First-principles data

We ran r2SCAN on HSE06 geometries on Tc substituting for Zn in OZn (charge +1, spin 2, about Cs symmetry, nucleus: Zn with 4 O at 1.95 to 1.96 Å, 3.41 Å from the atom with the most spin, mean of 2 alike) and found that its quadrupole coupling eQVzz/h of ⁶⁷Zn is 6.49 MHz and its net spin on the atom (in its Voronoi cell) is 0.012 electrons.